formula	space group	case	functional	remark	result	experiment
Ni4Pt	No. 87	-	r2SCAN	-	formation energy from the elements -0.1 eV atom⁻¹	-
Cu3AsO3	No. 220	-	r²SCAN+U	-	atomic volume 14 Å^3/atom	-
NaCa3Nb4O12	No. 59	-	r2SCAN	-	net magnetic moment μ 0.0 Bohr magnetons per atom	-
lanthanum nickel borocarbide (LaNi2B2C)	No. 139	(112) surface, without spin polarization	r2SCAN	-	vacuum work function 3.4 eV	-
α-Al2O3	R-3c	temperature: 300, bands: hse06, carriers: electrons, doping: 19	perturbation theory (r²SCAN)	-	high-frequency dielectric constant used as input to AMSET 3.1	-
NaCaIn2S4	No. 74	-	r2SCAN	-	rms Fermi velocity 2.56 10⁵ m/s; ω_p (E ∥ a) 1.06 eV; plasma frequency along the b axis 1.44 eV; plasma frequency ω_p along c 0.93 eV	-
PbHgTi2O6	No. 146	-	r2SCAN	-	ρ 8.33 g/cm³; crystal binding energy relative to isolated atoms 5.24 eV atom⁻¹	-
tungstia (WO3)	No. 9	(010) surface	r²SCAN+U	-	surface formation energy 0.9 J m-2	-
rhombohedral lanthanum iron oxide	-	-	HSE06	-	net magnetic moment μ 0.0 Bohr magnetons per atom	LaFeO3 (orthorhombic perovskite, Pnma): saturation moment per atom = 0.0088 μB (single crystal, in a saturating field, weak ferromagnetic moment of canted antiferromagnet)
KTl3Te2SeS	No. 4	temperature: 300, bands: hse06, carriers: electrons, doping: 19	AMSET without the carriers' screening of phonons (r²SCAN's bands fitted to HSE06's, with spin-orbit coupling)	-	electron mobility at 300 K (AMSET) 79 cm2/V·s; AMSET electron mobility along the second-best axis at 300 K 55 cm2/V·s; polar optical phonon (POP) fraction of intrinsic electron scattering at 300 K 99 %; Fröhlich scattering rate for electrons in the pristine material at 300 K 70.2 per ps; electron drift mobility μ computed using AMSET at a carrier density of 10¹⁹ cm⁻³ and 300 K 66 cm2/V·s; electrical conductivity σ calculated with AMSET for 10¹⁹ cm⁻³ electron doping at 300 K 105 S/cm	-
Cu2CdGeO4	No. 31	-	HSE06	-	calculated band gap E_g 0.7 eV	-
zinc-blende ZnS	No. 216	-	DD-RSH-CAM with spin-orbit coupling	-	calculated band gap E_g 4.0 eV	band gap = 3.8 eV (sphalerite, p-type)
B-divanadium pentoxide	-	gap: HSE06, wavelength: 248, period: 100, width: 30, height: 150	an index that was given by hand	with an index that was given by hand	WGP extinction ratio at 248 nm 65.6 dB; wire-grid transmittance T at λ = 248 nm 41 %; Re(ñ) of the film at 248 nm 2.77; film k at 248 nm 1.61	-
manganese(II) metavanadate (MnV2O6)	No. 60	-	r²SCAN+U	-	net magnetic moment μ 0.6 Bohr magnetons per atom	-
HgAs2	No. 92	-	r2SCAN	-	ρ 7.07 g/cm³; crystal binding energy relative to isolated atoms 2.03 eV atom⁻¹	-
Ba2Sr4Er3Nb3O18	No. 12	-	r²SCAN+rVV10	-	formation energy from the elements -3.5 eV atom⁻¹	-
Ge9O3N10	P63/m	temperature: 300	HSE06	-	κ_L along c at 300 K (HSE06, phonon BTE) 59.40 W/m·K	-
K3NaTa4O12	No. 229	temperature: 300, grain: 20	r2SCAN	-	lattice thermal conductivity along the c axis at 300 K (BTE, r2SCAN) 6.53 W/m·K	-
KNbWO6	Ima2	-	r²SCAN+U	-	formation energy from the elements -2.6 eV atom⁻¹	-
InGa3N4	I-42m	-	r2SCAN	-	atomic volume 12 Å^3/atom	-
Mg3SbAs	No. 156	-	r²SCAN+rVV10	-	atomic volume 23 Å^3/atom	-
ordered Sn0.75Ge0.25O2	No. 71	-	r²SCAN, quasi-harmonic to first order	-	r²SCAN orientation-averaged coefficient of linear thermal expansion at 300 K 4.5 10⁻⁶/K; average linear thermal expansion coefficient from 300 to 1000 K calculated with r2SCAN 5.9 10⁻⁶/K; average Grüneisen parameter at 300 K (r2SCAN) 1.03; r2SCAN thermal pressure coefficient at 300 K 2.71 MPa/K	-
LiGa3As2Se2	No. 115	-	r²SCAN+rVV10	-	bulk elastic modulus 55 GPa	-
Cs3Ag2	No. 12	spin-orbit: if heavy	linear response in r²SCAN	-	r2SCAN electron-phonon coupling constant λ including any spin-orbit correction 0.16	-
SnWS2	P63/mmc	-	r²SCAN+rVV10	-	atomic volume 21 Å^3/atom	-
BaIn4Te7	Pmn21	-	r²SCAN+rVV10	-	net magnetic moment μ 0.0 Bohr magnetons per atom	-
NaAlCr4O8	F-43m	(100) surface	r²SCAN+U	may be polar	surface formation energy 1.3 J m-2	-
MgZrSb	I4/mmm	-	r2SCAN	-	ρ 5.59 g/cm³; signed distance to the hull of all other phases (positive above) 49 meV/atom; crystal binding energy relative to isolated atoms 3.90 eV atom⁻¹; DOS at E_F 0.47 per eV per atom	-
Sc3ReOs2Ge2B	No. 38	-	r2SCAN	-	net magnetic moment μ 0.0 Bohr magnetons per atom	-
SnMoO2	No. 12	-	r²SCAN, for the best-conducting or the mean polarisation	above a zero of ε1 at 4.54 eV that is too damped to count	energy ħω_pl of the lowest plasma resonance (highest-conductivity or mean polarisation) 12.04 eV	-
CaPd3Se4	Pm-3n	-	r2SCAN	-	formation energy from the elements -0.8 eV atom⁻¹	-
K2LiAsO4	P21	-	r2SCAN	-	signed distance to the hull of all other phases (positive above) 13 meV/atom	-